pristine Ir(111), surface Ir atom (bonded to H and 9 Ir; 0.1 Å above the adsorbate-free surface's top heavy atom) beside reacted HI (split into I (on Ir) and H (on Ir)), 0.98 nm⁻² coverage | PBEsol ΔSCF on r²SCAN+rVV10 geometries (remark: its lab check passed, but had no case like this; other products may be lower) | Ir 4f7/2 binding energy (referenced to the Fermi level, calibrated to one measured line): 60.51 eV | XPS chemical shift of Ir 4f7/2 from the substrate component: -0.29 eV